First-principles data

[r²SCAN+D3(BJ)] SbGaSeTe2 in R3m, no. 160, P = 2 GPa: cell length a = 4.012 Å, cell length c = 28.62 Å, theoretical density = 6.566 g/cm3, mean NN distance = 2.813 Å, minimum distance from Sb to its nearest neighbors = 2.924 Å, maximum distance from Sb to its first-shell neighbors = 2.949 Å
[HSE06 hybrid DFT] Ag2SiS3 in P2_1/c, no. 14, +2% uniaxial strain parallel to [010]: calculated band gap = 2.55 eV
[r²SCAN+SOC] Sr2PtAuZn12 in I4/mmm: ΔE_f = -0.25 eV atom⁻¹
[r2SCAN meta-GGA] Ir3AgCu2Al2 in Pmmm: theoretical density = 13.30 g/cm3, mean NN distance = 2.571 Å, cell length a = 4.199 Å, unit cell dimension b = 4.261 Å, cell length c = 6.038 Å, Ir-site bond length averaged over the 12 nearest neighbours = 2.723 Å
[WC] TaZnIn2 intermetallic in P4/mmm, no. 123 (remark: doubtful: it includes the strain energy of another functional's geometry): ΔE_f = 0.24 eV atom⁻¹
[DFT-LDA] Mg2Au2Ga intermetallic in Fdd2, no. 43: ΔE_f = -0.43 eV atom⁻¹
[DFT (PBEsol)] Zn5Ir6Al intermetallic in Immm, no. 71: electronic density of states near the Fermi level (within about 0.4 eV) = 0.726 states/eV per atom
[PET-OMat-S (machine-learned potential)] CaPb2NAs in P4/mmm, no. 123: C44 = 18.44 GPa, Poisson's ratio (Hill) = 0.357, isotropic aggregate V_P = 3.199 km s⁻¹, transverse acoustic velocity v_T in polycrystalline form = 1.507 km s⁻¹, Debye temperature from elastic constants = 174.5 K
[r2SCAN meta-GGA] GaCuSi2O6 in R3, no. 146, +1% (0001) biaxial strain: atomic volume = 9.0 Å3/atom
[OFR2] indium gold aluminum nitride In5AuAlN7 in R3m, no. 160: electronic density of states near the Fermi level (within about 0.4 eV) = 0.207 states/eV per atom
[DFT (PBEsol)] CMn2 in C2/m, no. 12, up-down-up-down spin configuration: electronic density of states near the Fermi level (within about 0.4 eV) = 1.105 states/eV per atom, highest spin magnetic moment among all atomic sites = 1.463 μB, energy relative to the solution from a ferromagnetic initial guess = 42.16 meV per Mn atom
[HSE06 hybrid DFT] Co3Pd4Ni in Pmm2, +1% uniaxial strain along [010], other dimensions held: electronic density of states near the Fermi level (within about 0.2 eV) = 0.386 states/eV per atom, spin polarisation in the vicinity of the Fermi level = -47.25 %, highest spin magnetic moment among all atomic sites = 2.446 μB